Computed values

hybrid DFT (HSE06) predicts that Ba3NdInS6 in R-3c (remark: 4f levels left out) has a calculated energy band gap of 3.36 eV. r2SCAN+U gives rhombohedral NpO₆Sr₃ in R3̄, No. 148 a calculated energy band gap of 3.10 eV. r2SCAN+U predicts that K4NiPd3O8 in C2/m has a calculated energy band gap of 0.36 eV. hybrid DFT (HSE06) predicts that orthorhombic FO₂Ru in Pnna, No. 52 has a calculated energy band gap of 2.38 eV. DFT (r2SCAN) gives monoclinic BaC₂O₆Sr in C2/c, No. 15 a calculated energy band gap of 5.42 eV. hybrid DFT (HSE06) predicts that triclinic C₇H₁₃N₃ in P1̄, No. 2 has a calculated energy band gap of 5.20 eV. hybrid DFT (HSE06) predicts that rhombohedral BrCl₂MnRb in R3̄m, No. 166 has a calculated energy band gap of 5.11 eV. DFT (r2SCAN) gives tetragonal La₁₂ScSn₃ in P4/mmm, No. 123 a calculated energy band gap of 0.00 eV. hybrid DFT (HSE06) gives rhombohedral Cr₃MnTe₈ in R3̄m, No. 166 a calculated energy band gap of 0.00 eV. hybrid DFT (HSE06) predicts that monoclinic Br₃ClIr in Cc, No. 9 has a calculated energy band gap of 0.70 eV. hybrid DFT (HSE06) predicts that triclinic C₁₀H₅F₃N₄S in P1̄, No. 2 has a calculated energy band gap of 3.18 eV. hybrid DFT (HSE06) gives monoclinic Bi₂NpS₆Tl₂ in C2/m, No. 12 a calculated energy band gap of 2.17 eV.